Simulation summary

GaP, Nb substituting for Ga (NbGa), energetically preferred configuration in each charge state by HSE06 (remark: not checked against measurements) => (+1/0) charge transition level above the VBM at -1.5% hydrostatic volume change 0.514 eV, (+1/0) charge transition level above the VBM at +1.5% hydrostatic volume change 0.527 eV, E_v-referenced +1/0 charge-state transition energy at -2% biaxial strain in the (001) plane, most favourable orientation 0.488 eV, E_v-referenced +1/0 charge-state transition energy at +2% biaxial strain in the (001) plane, most favourable orientation 0.429 eV, defect level E(+1/0) − E_v in the most stable orientation, uniaxially stressed along [110] to -1% strain 0.472 eV, defect level E(+1/0) − E_v in the most stable orientation, uniaxially stressed along [110] to +1% strain 0.497 eV
MgO (space group Fm-3m), Sc on Mg's site next to interstitial H, in its lowest form at each charge by HSE06 (remark: the pair may not be bound; not checked against measurements) => (+2/0) charge transition level above the VBM at -1.5% hydrostatic volume change 4.018 eV, (+2/0) charge transition level above the VBM at +1.5% hydrostatic volume change 4.010 eV, E_v-referenced +2/0 charge-state transition energy at -2% biaxial strain in the (001) plane, most favourable orientation 3.958 eV, E_v-referenced +2/0 charge-state transition energy at +2% biaxial strain in the (001) plane, most favourable orientation 3.973 eV, defect level E(+2/0) − E_v in the most stable orientation, uniaxially stressed along [110] to -1% strain 3.991 eV, defect level E(+2/0) − E_v in the most stable orientation, uniaxially stressed along [110] to +1% strain 3.977 eV
ZnO, S–S complex (SO–SO), energetically preferred configuration in each charge state by HSE06 (remark: the pair may not be bound; not checked against measurements) => (+2/0) charge transition level above the VBM at -1.5% hydrostatic volume change 0.552 eV, (+2/0) charge transition level above the VBM at +1.5% hydrostatic volume change 0.615 eV, defect level E(+2/0) − E_v, (001) biaxial strain of -2% 0.602 eV, defect level E(+2/0) − E_v, (001) biaxial strain of +2% 0.599 eV, defect level E(+2/0) − E_v in the most stable orientation, uniaxially stressed along [100] to -1% strain 0.605 eV, defect level E(+2/0) − E_v in the most stable orientation, uniaxially stressed along [100] to +1% strain 0.586 eV
tetragonal GeO₂, As–As complex (AsGe–AsGe), energetically preferred configuration in each charge state by HSE06 (remark: the pair may not be bound; its two charges lie on unlike sites or axes; not checked against measurements) => (+2/0) charge transition level above the VBM at -1.5% hydrostatic volume change 3.293 eV, (+2/0) charge transition level above the VBM at +1.5% hydrostatic volume change 3.074 eV, defect level E(+2/0) − E_v, (001) biaxial strain of -2% 3.320 eV, defect level E(+2/0) − E_v, (001) biaxial strain of +2% 3.126 eV, CTL (+2/0) referenced to the valence band edge at -1% strain, uniaxial loading along [100] 3.200 eV, CTL (+2/0) referenced to the valence band edge at +1% strain, uniaxial loading along [100] 3.172 eV
rutile SnO2 (space group P42/mnm), N on O's site next to Nb on Sn's site, in its lowest form at each charge by HSE06 (remark: the pair may not be bound; the supercell may bias an open shell's anisotropy; its two charges lie on unlike sites or axes; not checked against measurements) => (+1/0) charge transition level above the VBM at -1.5% hydrostatic volume change 1.378 eV, (+1/0) charge transition level above the VBM at +1.5% hydrostatic volume change 1.415 eV, defect level E(+1/0) − E_v, (001) biaxial strain of -2% 1.339 eV, defect level E(+1/0) − E_v, (001) biaxial strain of +2% 1.463 eV, CTL (+1/0) referenced to the valence band edge at -1% strain, uniaxial loading along [100] 1.393 eV, CTL (+1/0) referenced to the valence band edge at +1% strain, uniaxial loading along [100] 1.405 eV
GaSb, Ga–vacancy complex (GaSb–VSb), energetically preferred configuration in each charge state by HSE06 (remark: not checked against measurements) => (0/-1) charge transition level above the VBM at -1.5% hydrostatic volume change 0.002 eV, (0/-1) charge transition level above the VBM at +1.5% hydrostatic volume change 0.005 eV
Si, Au–N complex (AuSi–NSi), energetically preferred configuration in each charge state by HSE06 (remark: the spin is unsure) => (0/-1) charge transition level above the VBM at -1.5% hydrostatic volume change 0.738 eV, (0/-1) charge transition level above the VBM at +1.5% hydrostatic volume change 0.737 eV, E_v-referenced 0/-1 charge-state transition energy at -2% biaxial strain in the (001) plane, most favourable orientation 0.545 eV, E_v-referenced 0/-1 charge-state transition energy at +2% biaxial strain in the (001) plane, most favourable orientation 0.479 eV, defect level E(0/-1) − E_v in the most stable orientation, uniaxially stressed along [110] to -1% strain 0.632 eV, defect level E(0/-1) − E_v in the most stable orientation, uniaxially stressed along [110] to +1% strain 0.710 eV
monoclinic HfO₂ (space group P2₁/c), Zr–Cu complex (Zr_{Hf}–Cuᵢ), energetically preferred configuration in each charge state by HSE06 (remark: not checked against measurements) => (+1/-1) charge transition level above the VBM at -1.5% hydrostatic volume change 4.819 eV, (+1/-1) charge transition level above the VBM at +1.5% hydrostatic volume change 4.724 eV, defect level E(+1/-1) − E_v, (001) biaxial strain of -2% 4.933 eV, defect level E(+1/-1) − E_v, (001) biaxial strain of +2% 4.675 eV, CTL (+1/-1) referenced to the valence band edge at -1% strain, uniaxial loading along [100] 4.825 eV, CTL (+1/-1) referenced to the valence band edge at +1% strain, uniaxial loading along [100] 4.699 eV
rhombohedral LaAlO3 (space group R-3c), Hf on Al's site next to a vacancy of La, in its lowest form at each charge by HSE06 (remark: rough, as the host's stress is far from linear; the supercell may bias an open shell's anisotropy; not checked against measurements) => (-1/-2) charge transition level above the VBM at -1.5% hydrostatic volume change 0.699 eV, (-1/-2) charge transition level above the VBM at +1.5% hydrostatic volume change 0.716 eV, defect level E(-1/-2) − E_v, (001) biaxial strain of +2% 0.639 eV, defect level E(-1/-2) − E_v in the most stable orientation, uniaxially stressed along [100] to -1% strain 0.636 eV
monoclinic Ga₂O₃, Zn–Li complex (Zn_{Ga}–Liᵢ), energetically preferred configuration in each charge state by HSE06 (remark: the supercell may bias an open shell's anisotropy; its two charges lie on unlike sites or axes; not checked against measurements) => (+1/0) charge transition level above the VBM at -1.5% hydrostatic volume change 0.521 eV, (+1/0) charge transition level above the VBM at +1.5% hydrostatic volume change 0.531 eV, defect level E(+1/0) − E_v, (001) biaxial strain of +2% 0.533 eV, CTL (+1/0) referenced to the valence band edge at -1% strain, uniaxial loading along [100] 0.497 eV, CTL (+1/0) referenced to the valence band edge at +1% strain, uniaxial loading along [100] 0.551 eV
alpha-Al2O3 (space group R-3c), Zn on Al's site next to a vacancy of O, in its lowest form at each charge by HSE06 (remark: the supercell may bias an open shell's anisotropy; not checked against measurements) => (0/-1) charge transition level above the VBM at -1.5% hydrostatic volume change 3.962 eV, (0/-1) charge transition level above the VBM at +1.5% hydrostatic volume change 3.984 eV, defect level E(0/-1) − E_v, (001) biaxial strain of -2% 3.855 eV, defect level E(0/-1) − E_v, (001) biaxial strain of +2% 3.885 eV, defect level E(0/-1) − E_v in the most stable orientation, uniaxially stressed along [100] to -1% strain 3.955 eV, defect level E(0/-1) − E_v in the most stable orientation, uniaxially stressed along [100] to +1% strain 3.962 eV
cubic Y₂O₃, Hf–Si complex (HfY–SiY), energetically preferred configuration in each charge state by HSE06 (remark: the pair may not be bound; its two charges lie on unlike sites or axes; not checked against measurements) => (+2/0) charge transition level above the VBM at -1.5% hydrostatic volume change 4.424 eV, (+2/0) charge transition level above the VBM at +1.5% hydrostatic volume change 4.298 eV, E_v-referenced +2/0 charge-state transition energy at -2% biaxial strain in the (001) plane, most favourable orientation 4.404 eV, E_v-referenced +2/0 charge-state transition energy at +2% biaxial strain in the (001) plane, most favourable orientation 4.212 eV, defect level E(+2/0) − E_v in the most stable orientation, uniaxially stressed along [110] to -1% strain 4.339 eV, defect level E(+2/0) − E_v in the most stable orientation, uniaxially stressed along [110] to +1% strain 4.319 eV
diamond (C), B–S complex (BC–SC), energetically preferred configuration in each charge state by HSE06 => (0/-1) charge transition level above the VBM at -1.5% hydrostatic volume change 4.847 eV, (0/-1) charge transition level above the VBM at +1.5% hydrostatic volume change 4.780 eV, E_v-referenced 0/-1 charge-state transition energy at -2% biaxial strain in the (001) plane, most favourable orientation 4.585 eV, E_v-referenced 0/-1 charge-state transition energy at +2% biaxial strain in the (001) plane, most favourable orientation 4.188 eV, defect level E(0/-1) − E_v in the most stable orientation, uniaxially stressed along [110] to -1% strain 4.713 eV, defect level E(0/-1) − E_v in the most stable orientation, uniaxially stressed along [110] to +1% strain 4.512 eV
AlN, Mg–Y complex (MgAl–YAl), energetically preferred configuration in each charge state by HSE06 (remark: not checked against measurements) => (+1/0) charge transition level above the VBM at -1.5% hydrostatic volume change 0.086 eV, (+1/0) charge transition level above the VBM at +1.5% hydrostatic volume change 0.101 eV, defect level E(+1/0) − E_v, (001) biaxial strain of -2% 0.298 eV, defect level E(+1/0) − E_v in the most stable orientation, uniaxially stressed along [100] to -1% strain 0.151 eV, defect level E(+1/0) − E_v in the most stable orientation, uniaxially stressed along [100] to +1% strain 0.071 eV
InP, Tc substituting for In (TcIn), energetically preferred configuration in each charge state by HSE06 => (+1/0) charge transition level above the VBM at -1.5% hydrostatic volume change 0.369 eV, (+1/0) charge transition level above the VBM at +1.5% hydrostatic volume change 0.409 eV, defect level E(+1/0) − E_v, (001) biaxial strain of -2% 0.296 eV, defect level E(+1/0) − E_v, (001) biaxial strain of +2% 0.292 eV, CTL (+1/0) referenced to the valence band edge at -1% strain, uniaxial loading along [110] 0.332 eV, CTL (+1/0) referenced to the valence band edge at +1% strain, uniaxial loading along [110] 0.363 eV
α-quartz SiO2 (space group P3221), Hf on Si's site next to Hf on Si's site, in its lowest form at each charge by HSE06 (remark: the pair may not be bound; the supercell may bias an open shell's anisotropy; depends on the cell's size; not checked against measurements) => (+1/0) charge transition level above the VBM at -1.5% hydrostatic volume change 0.524 eV, (+1/0) charge transition level above the VBM at +1.5% hydrostatic volume change 0.374 eV, defect level E(+1/0) − E_v, (001) biaxial strain of -2% 0.634 eV, defect level E(+1/0) − E_v, (001) biaxial strain of +2% 0.244 eV, defect level E(+1/0) − E_v in the most stable orientation, uniaxially stressed along [100] to -1% strain 0.507 eV, defect level E(+1/0) − E_v in the most stable orientation, uniaxially stressed along [100] to +1% strain 0.376 eV
β-SiC, Al–B complex (AlSi–BSi), energetically preferred configuration in each charge state by HSE06 (remark: not checked against measurements) => (0/-1) charge transition level above the VBM at -1.5% hydrostatic volume change 0.478 eV, (0/-1) charge transition level above the VBM at +1.5% hydrostatic volume change 0.535 eV, E_v-referenced 0/-1 charge-state transition energy at -2% biaxial strain in the (001) plane, most favourable orientation 0.490 eV, E_v-referenced 0/-1 charge-state transition energy at +2% biaxial strain in the (001) plane, most favourable orientation 0.456 eV, defect level E(0/-1) − E_v in the most stable orientation, uniaxially stressed along [110] to -1% strain 0.461 eV, defect level E(0/-1) − E_v in the most stable orientation, uniaxially stressed along [110] to +1% strain 0.491 eV
BN (space group F-43m), S on N's site next to Si on B's site, in its lowest form at each charge by HSE06 (remark: the pair may not be bound; not checked against measurements) => (+1/0) charge transition level above the VBM at -1.5% hydrostatic volume change 4.799 eV, (+1/0) charge transition level above the VBM at +1.5% hydrostatic volume change 4.643 eV, E_v-referenced +1/0 charge-state transition energy at -2% biaxial strain in the (001) plane, most favourable orientation 4.435 eV, E_v-referenced +1/0 charge-state transition energy at +2% biaxial strain in the (001) plane, most favourable orientation 4.223 eV, defect level E(+1/0) − E_v in the most stable orientation, uniaxially stressed along [110] to -1% strain 4.596 eV, defect level E(+1/0) − E_v in the most stable orientation, uniaxially stressed along [110] to +1% strain 4.529 eV
zircon-type HfSiO₄, B–Si complex (BSi–SiHf), energetically preferred configuration in each charge state by HSE06 (remark: the pair may not be bound; the supercell may bias an open shell's anisotropy; its two charges lie on unlike sites or axes; not checked against measurements) => (-2/-3) charge transition level above the VBM at -1.5% hydrostatic volume change 6.361 eV, (-2/-3) charge transition level above the VBM at +1.5% hydrostatic volume change 5.993 eV, defect level E(-2/-3) − E_v, (001) biaxial strain of -2% 6.596 eV, defect level E(-2/-3) − E_v, (001) biaxial strain of +2% 5.844 eV, defect level E(-2/-3) − E_v in the most stable orientation, uniaxially stressed along [100] to -1% strain 6.306 eV, defect level E(-2/-3) − E_v in the most stable orientation, uniaxially stressed along [100] to +1% strain 6.122 eV
CdTe, Ge substituting for Cd (GeCd), energetically preferred configuration in each charge state by HSE06 (remark: not checked against measurements) => (+1/0) charge transition level above the VBM at -1.5% hydrostatic volume change 0.734 eV, (+1/0) charge transition level above the VBM at +1.5% hydrostatic volume change 0.706 eV, defect level E(+1/0) − E_v, (001) biaxial strain of -2% 0.673 eV, defect level E(+1/0) − E_v, (001) biaxial strain of +2% 0.612 eV, CTL (+1/0) referenced to the valence band edge at -1% strain, uniaxial loading along [110] 0.682 eV, CTL (+1/0) referenced to the valence band edge at +1% strain, uniaxial loading along [110] 0.691 eV
GaN, Li–P complex (LiGa–PN), energetically preferred configuration in each charge state by HSE06 (remark: not checked against measurements) => (-1/-2) charge transition level above the VBM at -1.5% hydrostatic volume change 2.005 eV, (-1/-2) charge transition level above the VBM at +1.5% hydrostatic volume change 1.929 eV, defect level E(-1/-2) − E_v, (001) biaxial strain of -2% 1.803 eV, defect level E(-1/-2) − E_v, (001) biaxial strain of +2% 1.948 eV, CTL (-1/-2) referenced to the valence band edge at -1% strain, uniaxial loading along [100] 1.903 eV, CTL (-1/-2) referenced to the valence band edge at +1% strain, uniaxial loading along [100] 1.952 eV